Task: estimate the r2SCAN meta-GGA result for HfZr$_{3}$V$_{4}$Ge$_{4}$ in I4mm, No. 107.
Answer: mean density of states in a window of roughly ±0.4 eV centred on E$_{F}$ 0.454 states/eV per atom, ω$_{max}$(Γ) of the simulation cell 316.5 cm⁻¹ and energy of mixing ΔE$_{mix}$ (reference states: HfVGe and ZrVGe, both in space group P4/nmm) 0.634 meV/atom

Task: estimate the HSE06 hybrid DFT result for V$_{3}$Mo$_{3}$Ge$_{2}$ in R32, No. 155.
Answer: E$_{form}$ -0.40 eV/atom

Task: estimate the AM05 result for AuPdIn in C2/m, No. 12.
Answer: mean density of states in a window of roughly ±0.2 eV centred on E$_{F}$ 0.382 states/eV per atom

Q: What does DFT (PBEsol) give for TlInCl$_{2}$F$_{4}$ in C2/m, No. 12 (remark: without LO-TO splitting)?
A: The highest optical phonon frequency at Γ is 461 cm⁻¹.

Task: estimate the DFT-LDA result for NbNi$_{3}$ in Pm-3n, No. 223.
Answer: calculated band-gap energy 0.00 eV

Q: What does r2SCAN meta-GGA give for 6H-ZnS in P63mc (at 3 GPa)?
A: The total (electronic + ionic) dielectric constant is 8.1.
Experiment gives ZnS (phase not stated) at ambient pressure a static permittivity of 8.3 (bulk value).

Task: estimate the HSE06 hybrid DFT result for InScO$_{2}$ in C2/m, No. 12.
Answer: calculated band-gap energy 0.00 eV

Q: What does r2SCAN meta-GGA give for monoclinic Ba$_{2}$BiSbO$_{6}$ (+3% uniaxial deformation along [100], cell otherwise fixed)?
A: The calculated minimum direct band gap is 3.162 eV.

Q: What does MACE-MPA-0 (machine-learned potential) give for Mg$_{5}$ZnS$_{3}$Se$_{3}$ in R3, No. 146?
A: The c$_{44}$ is 18.28 GPa, the isotropic Poisson ratio (VRH) is 0.335, the longitudinal sound velocity v$_{l}$ (polycrystalline) is 5.060 km s⁻¹, the transverse elastic wave velocity in the polycrystal is 2.519 km s⁻¹ and the Debye temperature (elastic) is 289.5 K.

Q: What does HSE06 hybrid DFT give for TaRuIrAl in Pmmm, No. 47?
A: The E$_{form}$ is -0.82 eV/atom.

Task: estimate the PET-OMAD-S (machine-learned potential) result for Lu$_{5}$InWO$_{12}$ in P1, No. 1.
Answer: bulk elastic modulus 120 GPa

Q: What does DFT (PBEsol) give for In4GaP4Sb in Imm2 (at 4.5 GPa)?
A: The lowest optical phonon frequency at Γ (imaginary shown as negative) is 22.31 cm⁻¹.

Task: estimate the PET-MAD-S 1.6 (machine-learned potential) result for Li$_{2}$HfP$_{2}$ in P-3m1, No. 164.
Answer: E$_{form}$ -1.08 eV/atom

Q: What does PET-MAD-S 1.6 (machine-learned potential) give for hexagonal CrSi$_{2}$ (-2% equibiaxial strain in (0001))?
A: The lowest optical phonon frequency at Γ (imaginary shown as negative) is 214.5 cm⁻¹.

Task: estimate the Stillinger-Weber (force field) result for Cd$_{4}$HgS$_{3}$Se$_{2}$ in Imm2, No. 44.
Answer: lowest optical phonon frequency at Γ (imaginary shown as negative) 60.49 cm⁻¹

Q: What does vdW-DF-cx give for AgCu$_{7}$ in Fm-3m, No. 225?
A: The mean density of states in a window of roughly ±0.2 eV centred on E$_{F}$ is 0.305 states/eV per atom.

Task: estimate the PET-OMat-S (machine-learned potential) result for Ca3La2 in R-3m (at 6 GPa) (remark: without LO-TO splitting).
Answer: highest optical phonon frequency at Γ 201 cm⁻¹

Q: What does r2SCAN meta-GGA give for Rb2Mg2AsSb in P4mm?
A: The E$_{form}$ is -0.77 eV/atom.

Q: What does SCAN+rVV10 give for Sn$_{2}$PbS$_{2}$I$_{2}$ in C2/m, No. 12?
A: The E$_{form}$ is -0.61 eV/atom.

Task: estimate the DFT (PBEsol) result for Sc$_{4}$PdHg in P4/mmm, No. 123.
Answer: lowest optical phonon frequency at Γ (imaginary shown as negative) 62.01 cm⁻¹

Q: What does r2SCAN meta-GGA give for ScZrW4 in F-43m?
A: The ρ(300 K) is 19.8 μΩ·cm.

Q: What does r2SCAN meta-GGA give for Sc$_{2}$RhZn in P4/mmm, No. 123?
A: The ρ$_{ph}$(300 K) along c is 13.94 μΩ·cm, the e-ph coupling constant is 0.303 and the electron MFP at 300 K is 9.048 nm.

Q: What does BEEF-vdW give for K$_{2}$CoO$_{2}$F in P-3m1, No. 164?
A: The average volume per atom is 13.5 Å³ per atom.

Task: estimate the MACE-MPA-0 (machine-learned potential) result for FeNiPd$_{7}$ in Fmm2, No. 42.
Answer: G$_{VRH}$ 62.71 GPa, E$_{VRH}$ 167.0 GPa, ω$_{max}$(Γ) of the simulation cell 209.6 cm⁻¹, energy of mixing ΔE$_{mix}$ (reference states: Fe$_{2}$Pd$_{7}$ and Ni$_{2}$Pd$_{7}$, both in space group Fmmm) -12.46 meV/atom, isotropic Poisson ratio (VRH) 0.332 and longitudinal sound velocity v$_{l}$ (polycrystalline) 4.793 km s⁻¹